Computed values

[HSE06 ΔSCF on r2SCAN+rVV10 geometries] clean surface of HfO2 in the amorphous phase, surface Hf atom (bonded to 5 O, and to S of the adsorbate; 1.7 Å below the adsorbate-free surface's top heavy atom) beside reacted H2S (split into SH (on Hf) and H (on O)), areal coverage of 0.84 per square nanometer (remark: its lab check passed, but had no case like this; one small patch, and a learned potential made the glass; its calibration, in a metal, may not carry over; other products may be lower; less sure for a transition metal in a compound): BE(Hf 4f7/2) relative to E_vac of the surface prior to adsorption (single-line experimental calibration) = 21.78 eV